First-principles data

Within Boltzmann equation in PET-MAD, on a structure that the potential relaxed and DFT didn't, orthorhombic AgB$_2$CuSe$_4$ (P222$_1$) (temperature: 300) is found to have a coherence fraction κ$_C$/κ$_L$ at room temperature (MLIP, BTE) of 17.41 %, a fraction of the scattering of heat-carrying phonons arising from four-phonon (4ph) processes at room temperature in a Boltzmann transport calculation with a machine learning interatomic potential (MLIP) of 14.6 %, a Λ at κ$_{cum}$/κ$_L$ = 0.5 (MLP-based phonon BTE, 300 K) of 13.5 nm, a lattice thermal conductivity κ$_a$ at room temperature (Boltzmann transport, ML potential) of 1.56 W/(m K), a κ$_{ph}$,b (300 K, MLIP + BTE) of 1.47 W/(m K) and a c-axis lattice thermal conductivity at room temperature from the Boltzmann transport equation with a machine-learned potential of 1.61 W/(m K).

Within r2SCAN, hexagonal cobalt monogermanide (P$\bar{6}$2m) is found to have a G of 100 GPa and a Young's modulus of 253 GPa.

Within r2SCAN, rhombohedral CdHg$_6$ (R$\bar{3}$) is found to have a magnetization M of 0.00 μ_B/atom.

tetragonal OPt$_2$S (P$\bar{4}$m2) was studied in r2SCAN, where its G equals 43 GPa and its Young's modulus equals 119 GPa.

In8SnO8 (Fm-3m) was studied in r2SCAN, where its ρ equals 6.44 g/cm3, its energy above the convex hull of competing phases equals 174 meV/atom, its cohesive energy equals 3.92 eV/atom and its electronic DOS g(E$_F$) equals 0.39 per eV per atom.

TmH2 (Fm-3m) was studied in PBEsol, where its ρ equals 8.94 g/cm3, its energy above the convex hull of competing phases equals -23 meV/atom and its electronic DOS g(E$_F$) equals 0.20 per eV per atom. In the lab, TmH2 (Fm-3m) shows a density of 8.61 g/cm³ (fluorite).

Within HSEsol, triclinic Al$_2$Li$_4$Nb$_4$O$_{25}$Ti$_5$ (P1) is found to have an ε$_{inf}$ of 4.39, a lowest zone-centre optical mode frequency of 59 cm^-1, a top of the phonon spectrum at Γ with the LO–TO correction applied of 1059 cm^-1, a max. principal BEC of Nb of 9.61 e and a highest principal index of refraction of 2.12.

Within HSE06, orthorhombic Cs$_2$CuSbSe$_4$ (Fddd) is found to have a calculated smallest direct gap of 1.70 eV and a bandgap calculated with spin–orbit coupling (SOC) of 1.65 eV.

Within HSE06, orthorhombic barium nickelate (Pnma) is found to have a calculated smallest direct gap of 3.28 eV.

Within AMSET without the carriers' screening of phonons (r²SCAN's bands fitted to HSE06's, with spin-orbit coupling), rhombohedral Au$_3$Cu$_3$Se$_8$Ta$_2$ (R3m) (temperature: 600, bands: hse06, carriers: holes, doping: 19) is found to have a μ$_h$ (AMSET, 600 K) of 39 cm²/Vs, a hole mobility μ$_h$ at 600 K along the second-highest-mobility axis (AMSET) of 42 cm²/Vs, a ratio of POP to total scattering rate for holes in the pristine crystal at T = 600 K of 90 %, an intrinsic hole–polar-phonon scattering rate at 600 K of 47.6 per ps, a μ$_h$ (p = 10¹⁹ cm⁻³, 600 K, AMSET) of 24 cm²/Vs and a p-type conductivity at p = 10¹⁹ cm⁻³ and 600 K (AMSET) of 38 S/cm.

Within r²SCAN+rVV10, tetragonal MgS$_4$Zn$_3$ (I$\bar{4}$2m) is found to have a G of 30 GPa and a Young's modulus of 79 GPa.

orthorhombic GeLiMg$_4$Pd$_4$Sb$_3$ (Pmm2) was studied in r²SCAN+rVV10, where its B$_0$ equals 76 GPa.